First-principles data

With DFT-r2SCAN, we obtain for monoclinic SnGeBi$_2$Sb$_2$Se$_8$ (P2) (remark: doubtful: it includes the strain energy of another functional's geometry) a ΔE$_f$ of -0.24 eV atom⁻¹.
Calculations on CrMoCN (P3m1) (-2% biaxial strain in the (0001) plane) with DFT-PBEsol yield an out-of-plane strain ε$_⊥$ for the (0001) orientation of 1.995 %.